orthorhombic nickel germanide [Pnma, No. 62], (111) face, NSP calculation / DFT-r2SCAN / surface energy per unit area: 1.4 J/m²
Rh [Fm-3m], (111) surface / DFT-r2SCAN / surface energy per unit area: 2.3 J/m²
Mg2ZnS3 [Cc], (101) surface / DFT-r2SCAN / surface energy per unit area: 0.6 J/m²
trigonal K₃BrCl₂ [P3̄m1, No. 164], (101̄3) face / DFT-r2SCAN / surface energy per unit area: 0.2 J/m²
orthorhombic Ti₃Ru intermetallic [Immm, No. 71], (010) face / DFT-r2SCAN / surface energy per unit area: 2.2 J/m²
cubic Y₄AuGa₁₂ intermetallic [Im3̄m, No. 229], (111) face / DFT-r2SCAN / surface energy per unit area: 1.0 J/m²
orthorhombic Cd₃Mg₂TeS₄ [Cmc2₁, No. 36], (530) face / DFT-r2SCAN / surface energy per unit area: 0.4 J/m²
monoclinic B₄C (boron carbide) [Cm, No. 8], (010) face / r²SCAN+rVV10 / surface energy per unit area: 4.0 J/m²
monoclinic CF₄ (carbon tetrafluoride) [C2/c, No. 15], (111) face / r²SCAN+rVV10 / surface energy per unit area: 0.1 J/m²
monoclinic Ba₂P₇I [P2₁/m, No. 11], (001) face / DFT-r2SCAN / surface energy per unit area: 0.3 J/m²
tetragonal Ba₂O₅S [I4/mcm, No. 140], (213) face / DFT-r2SCAN (remark: perhaps lowered by a distortion) / surface energy per unit area: 0.3 J/m²
Tl4SI2 [Pbam], (001) surface / r²SCAN+rVV10 / surface energy per unit area: 0.2 J/m²